When PbSiCTe (space group No. 160) is calculated with rVV10 (remark: doubtful: the gap is so narrow that the bands may be crossed or inverted), the calculated band-gap energy is 0.08 eV.

We ran DFT-HSE06 on Pb4SSe3 (space group No. 47) and found that its calculated band-gap energy is 0.80 eV.

We ran optB88-vdW on an isolated sheet of Sn3S2Se4 (in-plane εxx = εyy = -0.8%) and found that its calculated band-gap energy is 0.79 eV.

We ran HSE03 on the scandium indium nitride Sc2InN3 (space group No. 139) (under biaxial strain of -1.5% in the (001) plane, other dimensions fixed) and found that its calculated band-gap energy is 1.32 eV.